BLYP+D3(BJ) gives GaAlO3 (Cm) (+3% biaxial strain in the (100) plane) a mean electron effective mass of 0.31 electron masses.
PBE predicts that Ba2 La1 O6 Ta1 (#148) (-2.25% uniaxial strain along [0001]) has a mean electron effective mass of 0.77 electron masses.
r²SCAN predicts that β-trisilicon tetranitride (at 15 GPa) has a mean electron effective mass of 0.49 electron masses. In experiments on Si3N4 (amorphous), the electron mass is 0.5 m_e (film, approximate value).
LDA gives Mg1 O2 Zn1 (#8) (+1.5% uniaxial strain along [100]) a mean electron effective mass of 0.25 electron masses.
LAK predicts that Al2 In1 N3 (#9) (+1.5% biaxial strain in the (010) plane) has a mean electron effective mass of 0.27 electron masses.
r2SCAN+rVV10 gives low cristobalite (silicon(IV) oxide) a mean electron effective mass of 0.51 electron masses. In experiments on SiO2 (amorphous), the electron mass is 0.5 m_e (film, tunnelling effective mass, thermally grown thin oxide, Fowler-Nordheim tunnelling).
PBEsol gives SrTiO$_{3}$ (strontium titanium trioxide) (#99) a mean electron effective mass of 0.55 electron masses. When SrTiO3 (phase not stated) is measured, the electron mass is 4.9 m_e (5.3e+20 carriers per cm³, 4.2 K, density-of-states, all ellipsoids, n-type hydrogen-reduced, magnetic susceptibility).
rev-vdW-DF2 gives SnBr$_{2}$ (tin dibromide) (#62) (-1.2% biaxial strain in the (001) plane) a mean electron effective mass of 0.53 electron masses.
r²SCAN gives B-ditantalum pentoxide (+2.25% biaxial strain in the (010) plane, other dimensions held) (remark: doubtful) a mean electron effective mass of 1.29 electron masses.
PBE+D3(BJ) predicts that W3MoSe8 (Imm2) (+1% biaxial strain in the (001) plane, other dimensions held) (remark: doubtful) has a mean electron effective mass of 0.52 electron masses.
PBE gives GaAlP2 (Pmc21) (+1.12% shear strain between [010] and [001]) (remark: doubtful) a mean electron effective mass of 0.32 electron masses.
vdW-DF2 predicts that CdZn3S2Se2 (P3m1) has a mean electron effective mass of 0.08 electron masses.
PBEsol+D3(BJ) gives Cd1 Hg1 S4 Zn2 (#156) (+1% biaxial strain in the (0001) plane) a mean electron effective mass of 0.12 electron masses.
LDA gives Al2 O6 Sr1 Ti1 (#121) a mean electron effective mass of 1.26 electron masses.
PBEsol predicts that Al1 In2 N5 Sc2 (#44) has a mean electron effective mass of 0.37 electron masses.
PBE+D3(BJ) predicts that Ca2 F6 Mg2 O1 (#59) has a mean electron effective mass of 0.51 electron masses.
r²SCAN gives Al1 As1 In3 P3 (#156) a mean electron effective mass of 0.10 electron masses.
r²SCAN predicts that Al2 As5 Ga4 P1 (#8) has a mean electron effective mass of 0.14 electron masses.
PBE gives K2 O6 Sb1 Ta1 (#123) a mean electron effective mass of 0.21 electron masses.
r²SCAN gives In6P5As (C222) (-2.4% biaxial strain in the (001) plane) a mean electron effective mass of 0.07 electron masses.
PBEsol gives Ge1 Pt1 Zr1 (#216) a mean electron effective mass of 1.11 electron masses.
PBE+D3(BJ) gives Al2S3 (Cc) (on the lattice of Ga2S3) a mean electron effective mass of 0.31 electron masses.
PBEsol gives ZrSiO$_{4}$ (zirconium(IV) silicate) (#125) (remark: doubtful) a mean electron effective mass of 1.94 electron masses.
PW91 predicts that Hf1 O6 Pb2 Zr1 (#99) has a mean electron effective mass of 0.32 electron masses.